Formula & Space group & System & Method & Nearest-neighbour distance of C in the bulk, charge state 0 [Å] & Löwdin charge of C in the bulk, charge state 0 [e] & m_Hirshfeld(C) in the bulk, q = 0 [Bohr magnetons] & Relaxation volume in the bulk, charge state 0 [Å3] \\
\hline
hexagonal AlN (aluminum nitride) & P63mc & C interstitial at a threading edge dislocation, Burgers vector 1/3⟨11-20⟩, line along [0001], glide plane (1-100), core structure: 4 ring, one defect per 10.0 Å of line & DFT-r2SCAN & 1.31 & -0.50 & 0.67 & 13.1 \\